We ran GFN1-xTB (tight binding) on wurtzite SiC ([0001] axis strained uniaxially by -2.4%) and found that its energy difference ΔE with respect to the unstrained lattice is 9.303 meV/atom and its uniaxial stress σ (positive in tension) is -11.02 GPa.
We ran PBEsol+D3 on α-quartz SiO2 (P3121, #152) ([0001] axis strained uniaxially by +2.4%) and found that its energy difference ΔE with respect to the unstrained lattice is 2.600 meV/atom and its uniaxial stress σ (positive in tension) is 2.817 GPa.
We ran PET-OMat-S (machine-learned potential) on SnGeSSe (R3m, #160) ((0001) biaxial strain, ε = -1.5%) and found that its energy difference ΔE with respect to the unstrained lattice is 2.257 meV/atom and its ⟨σ∥⟩ (tension positive) is -0.819 GPa.
We ran MEAM (force field) on wurtzite AlN (P63mc, #186) ((0001) biaxial strain, ε∥ = +2%, ε⊥ = 0) and found that its energy difference ΔE with respect to the unstrained lattice is 13.06 meV/atom and its ⟨σ∥⟩ (tension positive) is 9.514 GPa.
We ran PET-OMat-S (machine-learned potential) on wurtzite GaN (P63mc, #186) (uniaxial strain ∥ [0001]: -3%, transverse dimensions constant) and found that its energy difference ΔE with respect to the unstrained lattice is 12.56 meV/atom and its uniaxial stress σ (positive in tension) is -11.37 GPa.
When TaNi2 (I4/mmm) (+2% uniaxial strain along [110]) is calculated with EAM (force field) (remark: doubtful: it relaxed to a cell whose proportions differ from the given one's by over 8%), the energy difference ΔE with respect to the unstrained lattice is 2.508 meV/atom and the uniaxial stress σ (positive in tension) is 3.280 GPa.
When zinc blende CdSe ((111) biaxial strain, ε = +0.8%) is calculated with PET-MAD-S 1.6+D3(BJ) (machine-learned potential), the energy difference ΔE with respect to the unstrained lattice is 0.931 meV/atom and the ⟨σ∥⟩ (tension positive) is 0.652 GPa.
When cubic BP (uniaxial strain ∥ [111]: +1%, transverse dimensions constant) is calculated with GFN1-xTB (tight binding), the energy difference ΔE with respect to the unstrained lattice is 1.379 meV/atom and the uniaxial stress σ (positive in tension) is 3.655 GPa.
When C (Fd-3m, #227) ((001) biaxial strain, ε = +2%) is calculated with AIREBO (force field), the energy difference ΔE with respect to the unstrained lattice is 15.90 meV/atom and the ⟨σ∥⟩ (tension positive) is 21.54 GPa.
We ran PBE+D3(BJ) on antifluorite Rb2S ((001) biaxial strain, ε = +1.6%) and found that its energy difference ΔE with respect to the unstrained lattice is 1.936 meV/atom and its ⟨σ∥⟩ (tension positive) is 0.533 GPa.
We ran PBEsol on InAlPAs (P3m1) (-1.2% biaxial strain in the (0001) plane) and found that its energy difference ΔE with respect to the unstrained lattice is 3.337 meV/atom and its ⟨σ∥⟩ (tension positive) is -1.862 GPa.
When CuAu-ordered Ga2PAs (P-4m2) (-3% biaxial strain in the (001) plane) is calculated with GFN1-xTB (tight binding), the energy difference ΔE with respect to the unstrained lattice is 14.09 meV/atom and the ⟨σ∥⟩ (tension positive) is -3.317 GPa.
When Ca2PI (R-3m) (-1.6% biaxial strain in the (11-20) plane) is calculated with PET-OMat-S+D3(BJ) (machine-learned potential), the energy difference ΔE with respect to the unstrained lattice is 3.652 meV/atom and the ⟨σ∥⟩ (tension positive) is -1.322 GPa.
We ran GFN1-xTB (tight binding) on B2NP (P-4m2, #115) ([001] axis strained uniaxially by +1.5%) and found that its energy difference ΔE with respect to the unstrained lattice is 2.435 meV/atom and its uniaxial stress σ (positive in tension) is 5.899 GPa.
When AlB2N2P (P3m1, #156) ((0001) biaxial strain, ε = -1%) is calculated with LDA, the energy difference ΔE with respect to the unstrained lattice is 3.119 meV/atom and the ⟨σ∥⟩ (tension positive) is -4.676 GPa.
When ordered ZnSe0.5Te0.5 (P-4m2, #115) ([001] axis strained uniaxially by +2%) is calculated with Stillinger-Weber (force field), the energy difference ΔE with respect to the unstrained lattice is 2.017 meV/atom and the uniaxial stress σ (positive in tension) is 1.268 GPa.
When K2PdBr4 (P4/mmm, #123) (uniaxial strain ∥ [001]: +3%, transverse dimensions constant) is calculated with SevenNet-l3i5 (machine-learned potential), the energy difference ΔE with respect to the unstrained lattice is 1.842 meV/atom and the uniaxial stress σ (positive in tension) is 0.528 GPa.
We ran PBE on beta-Mg2Si ([001] axis strained uniaxially by -1.5%) and found that its energy difference ΔE with respect to the unstrained lattice is 1.667 meV/atom and its uniaxial stress σ (positive in tension) is -1.663 GPa.
We ran PET-OMAD-S (machine-learned potential) on InAl2P2As (I-4m2, #119) ((001) biaxial strain, ε = +3%) and found that its energy difference ΔE with respect to the unstrained lattice is 12.09 meV/atom and its ⟨σ∥⟩ (tension positive) is 2.777 GPa.
When zinc-blende GaAs (F-43m) (+1.2% uniaxial strain along [110]) is calculated with LDA, the energy difference ΔE with respect to the unstrained lattice is 1.167 meV/atom and the uniaxial stress σ (positive in tension) is 1.391 GPa.
We ran PBEsol on half-Heusler ScNiSb ([001] axis strained uniaxially by +1.2%) and found that its energy difference ΔE with respect to the unstrained lattice is 1.457 meV/atom and its uniaxial stress σ (positive in tension) is 2.170 GPa.
When ordered In0.5Al0.5P (P-4m2, #115) ([100] axis strained uniaxially by -3.6%) is calculated with PBE, the energy difference ΔE with respect to the unstrained lattice is 10.32 meV/atom and the uniaxial stress σ (positive in tension) is -3.955 GPa.
When fcc La (Fm-3m, #225) ((001) biaxial strain, ε = +2%) is calculated with CHGNet 0.3.0 (machine-learned potential), the energy difference ΔE with respect to the unstrained lattice is -1.471 meV/atom and the ⟨σ∥⟩ (tension positive) is -0.343 GPa.
We ran PBEsol on Li2CN2 (I4/mmm, #139) ([100], [001] shear strain component = +5.4%) and found that its energy difference ΔE with respect to the unstrained lattice is 0.684 meV/atom and its shearing stress is 0.381 GPa.
When face-centered tetragonal In ((110) biaxial strain, ε = +1.5%) is calculated with PET-OMAD-S (machine-learned potential) (remark: doubtful), the energy difference ΔE with respect to the unstrained lattice is 0.217 meV/atom and the ⟨σ∥⟩ (tension positive) is 0.100 GPa.
When ordered Sc0.5Al0.5N (P3m1, #156) ((0001) biaxial strain, ε = +2.4%) is calculated with LDA, the energy difference ΔE with respect to the unstrained lattice is 4.589 meV/atom and the ⟨σ∥⟩ (tension positive) is 1.713 GPa.
When layered α-LiAlO2 ((11-20) biaxial strain, ε∥ = +1.6%, ε⊥ = 0) is calculated with PBEsol, the energy difference ΔE with respect to the unstrained lattice is 4.446 meV/atom and the ⟨σ∥⟩ (tension positive) is 5.448 GPa.
We ran Stillinger-Weber (force field) on zinc blende CdTe ((001) biaxial strain, ε∥ = +1.5%, ε⊥ = 0) and found that its energy difference ΔE with respect to the unstrained lattice is 3.036 meV/atom and its ⟨σ∥⟩ (tension positive) is 0.917 GPa.
When BaCu2Se2 (I4/mmm, #139) ((001) biaxial strain, ε = -1.5%) is calculated with PBE, the energy difference ΔE with respect to the unstrained lattice is 3.058 meV/atom and the ⟨σ∥⟩ (tension positive) is -1.462 GPa.
We ran vdW-DF-cx on cubic InP (F-43m, #216) ((110) biaxial strain, ε = +1%) and found that its energy difference ΔE with respect to the unstrained lattice is 1.904 meV/atom and its ⟨σ∥⟩ (tension positive) is 1.226 GPa.
We ran PET-OMat-S (machine-learned potential) on ordered ZnS0.5Te0.5 (P3m1, #156) ((0001) biaxial strain, ε = +3%) and found that its energy difference ΔE with respect to the unstrained lattice is 13.96 meV/atom and its ⟨σ∥⟩ (tension positive) is 2.890 GPa.
We ran MEAM (force field) on rock-salt TiC (Fm-3m) (+1.6% biaxial strain in the (110) plane) and found that its energy difference ΔE with respect to the unstrained lattice is 8.256 meV/atom and its ⟨σ∥⟩ (tension positive) is 7.496 GPa.